Calculated properties

DyPdTl [#189] by DFT (PBE) → formation energy from the elements -0.65 eV atom⁻¹